DFT results

## HfTiNbN3 [Imm2], (010) surface, 6.5 Å film
DFT (PBEsol) results
γ_surf: 1.58 J/m^2

## orthorhombic ruthenium nickel germanide (RuNiGe2) [Pmn2_1, #31], (010) slab, 11.3 Å film
SevenNet-l3i5 (machine-learned potential) results
γ_surf: 1.64 J/m^2